Formula  Symmetry  System  Theory  Remark  Average electron effective mass [m_e]
MgZn2Te3  No. 115  -  PBE  -  0.12
Hf2SnS3Se3  -  isolated sheet  r2SCAN  -  0.38
LuAlO3  No. 148  -  LDA  -  0.48
Ge2Sc2S5  P-3m1  -  r2SCAN+rVV10  -  0.42
SrGa2As2  No. 14  ε_biax = -3% in the (001) plane, all other strains zero  PBEsol  -  0.29
ordered W0.5Mo0.5S1.25Se0.75  No. 8  +2.25% shear, axes [001] and [010]  GFN1-xTB (tight binding)  -  0.87
LaTaO4  No. 13  -  TPSS  -  1.62
Mg2HgZnO4  Amm2  -  PBE  -  0.22
ordered Ga0.5Al0.5N  No. 156  -  PBEsol  -  0.23
MgZnSnO4  No. 74  -  GLLB-SC  -  0.35
ordered BaZr0.5Ti0.5O3  No. 123  under biaxial strain of -1% in the (001) plane  PW91  -  0.63
SrSe  Fm-3m  +2.4% shear strain between [001] and [110]  LDA  doubtful  0.36